DFT results

Calculations on the reaction Mo((CH3)3CNH)(NH)* → Mo((CH3)3CN)(NH)* + H* on Mo/N-terminated β-Mo2N(001) with rev-vdW-DF2 (remark: this method missed its lab check; the barrier may be too low, as DFT didn't follow the whole path) yield an activation barrier relative to the adsorbed reactant of 0.75 eV.
With rev-vdW-DF2, we obtain for the reaction SiHCl* → SiCl* + H* on Ir(111) (remark: this method missed its lab check; the saddle is mainly another motion than the bond's breaking) an activation barrier relative to the adsorbed reactant of 0.20 eV.
Calculations on CH3N(CH3)CH2CHN(C)CH3* dissociation to CH3N(CH2)CH2CHN(C)CH3* + H* on the CoAl(110) surface exposing both Al and Co with optB88-vdW//rev-vdW-DF2 (remark: the same calculation in rev-vdW-DF2 missed its lab check) yield an activation barrier relative to the adsorbed reactant of 0.79 eV.
With RPBE//rev-vdW-DF2, we obtain for the reaction W((CH3)3CN)2(N(CH3)2)2* → W(CH3C(CH2)(CH3)N)((CH3)3CN)(N(CH3)2)2* + H* on Si-terminated tetragonal WSi2(112) an activation barrier relative to the adsorbed reactant of 1.85 eV and a transition-state energy relative to the gas-phase reactant of 1.76 eV.
Calculations on the reaction Ti(N(CH3)2)Cl* → Ti(N(CH3)2)* + Cl* on Al-terminated γ-TiAl(110) with r²SCAN+rVV10//rev-vdW-DF2 (remark: the same calculation in rev-vdW-DF2 missed its lab check; the energy of spin polarization is rev-vdW-DF2's; the slab's lower magnetic state isn't used) yield an activation barrier relative to the adsorbed reactant of 1.10 eV.
With optB88-vdW//rev-vdW-DF2, we obtain for the reaction cyclo[C(C(C)2)CCC(CH3)(O)CHCH]* → cyclo[C(CC)CCC(CH3)(O)CHCH]* + C* on Ru(10-11) (remark: the same calculation in rev-vdW-DF2 missed its lab check) an activation barrier relative to the adsorbed reactant of 0.71 eV.
With rev-vdW-DF2, we obtain for BBB* dissociation to B2* + B* on the IrAl(110) surface exposing both Al and Ir (remark: this method missed its lab check) an activation barrier relative to the adsorbed reactant of 1.12 eV.
With r²SCAN+rVV10//rev-vdW-DF2, we obtain for the reaction Ti(CH3CH(CH3)O)3(NH)* → Ti(CH3CH(CH3)O)3* + NH* on N/Ti-terminated TiN(100) (remark: the same calculation in rev-vdW-DF2 missed its lab check) an activation barrier relative to the adsorbed reactant of 2.40 eV.